anatase TiO2, Cu_Ti defect, net spin moment: 4 μB for charge +1, 3 μB for charge 0
functional: HSE06
remark: the same atoms are lower as another defect; such values missed their lab check
effective phonon energy (charge +1, along the +1/0 configuration coordinate): 35 meV
relaxation energy (charge 0, from the geometry of charge +1): 1.10 eV
Huang Rhys factor (charge 0, from the geometry of charge +1): 25
effective phonon energy (charge 0, along the +1/0 configuration coordinate): 38 meV
emission width at 0 K (electron capture at charge +1): 0.51 eV

ordered Hf0.5Zr0.5O2 (space group Pc, No. 7), Al_Zr defect, net spin moment: 2 μB for charge +1, 1 μB for charge 0
functional: r2SCAN
remark: the same atoms are lower as another defect; one charge would lose its carrier to a band; such values missed their lab check
effective phonon energy (charge +1, along the +1/0 configuration coordinate): 22 meV
relaxation energy (charge 0, from the geometry of charge +1): 0.96 eV
Huang Rhys factor (charge 0, from the geometry of charge +1): 25
effective phonon energy (charge 0, along the +1/0 configuration coordinate): 31 meV
emission width at 0 K (electron capture at charge +1): 0.52 eV

InGaZnO4 (space group P2/m, No. 10), (Mg_Zn + F_i) complex, cation-ordered structure, total magnetic moment 1 μB for q = 0 and 0 μB for q = -1
functional: r2SCAN
remark: the same atoms are lower as another defect; such values missed their lab check
effective phonon energy (charge 0, along the 0/-1 configuration coordinate): 22 meV
relaxation energy (charge -1, from the geometry of charge 0): 0.41 eV
Huang Rhys factor (charge -1, from the geometry of charge 0): 9.3
effective phonon energy (charge -1, along the 0/-1 configuration coordinate): 27 meV
emission width at 0 K (electron capture at charge 0): 0.36 eV

α-GaN, (Be_Ga + Mg_Ga) complex, net spin moment: 1 μB for charge +1, 0 μB for charge 0
functional: HSE06
remark: one charge is never the lowest (negative U); the spin is unsure; such values missed their lab check
effective phonon energy (charge +1, along the +1/0 configuration coordinate): 50 meV
relaxation energy (charge 0, from the geometry of charge +1): 1.14 eV
Huang Rhys factor (charge 0, from the geometry of charge +1): 24
effective phonon energy (charge 0, along the +1/0 configuration coordinate): 44 meV
emission width at 0 K (electron capture at charge +1): 0.57 eV

monoclinic ZrO2 (space group P21/c), Sr on Zr's site, net spin 1 μB at charge -1 and 0 μB at charge -2
functional: DD-r2SCAN
remark: one charge is never the lowest (negative U); such values missed their lab check
effective phonon energy (charge -1, along the -1/-2 configuration coordinate): 36 meV
relaxation energy (charge -2, from the geometry of charge -1): 1.70 eV
Huang Rhys factor (charge -2, from the geometry of charge -1): 42
effective phonon energy (charge -2, along the -1/-2 configuration coordinate): 36 meV
emission width at 0 K (electron capture at charge -1): 0.68 eV

rhombohedral LaAlO3 (space group R-3c), Mg on Al's site, net spin 3 μB at charge +2 and 2 μB at charge +1
functional: HISS
remark: such values missed their lab check
effective phonon energy (charge +2, along the +2/+1 configuration coordinate): 30 meV
relaxation energy (charge +1, from the geometry of charge +2): 1.59 eV
Huang Rhys factor (charge +1, from the geometry of charge +2): 40
effective phonon energy (charge +1, along the +2/+1 configuration coordinate): 35 meV
emission width at 0 K (electron capture at charge +2): 0.66 eV

rutile SnO2, Ca_Sn defect, net spin moment: 3 μB for charge +1, 2 μB for charge 0
functional: HSE06
remark: the spin is unsure; such values missed their lab check
effective phonon energy (charge +1, along the +1/0 configuration coordinate): 26 meV
relaxation energy (charge 0, from the geometry of charge +1): 1.17 eV
Huang Rhys factor (charge 0, from the geometry of charge +1): 32
effective phonon energy (charge 0, along the +1/0 configuration coordinate): 31 meV

cubic GaP, Li_Ga defect, net spin moment: 1 μB for charge -1, 0 μB for charge -2
functional: DD-r2SCAN
remark: such values missed their lab check
effective phonon energy (charge -1, along the -1/-2 configuration coordinate): 15 meV
relaxation energy (charge -2, from the geometry of charge -1): 0.19 eV
Huang Rhys factor (charge -2, from the geometry of charge -1): 7.6
effective phonon energy (charge -2, along the -1/-2 configuration coordinate): 23 meV
emission width at 0 K (electron capture at charge -1): 0.18 eV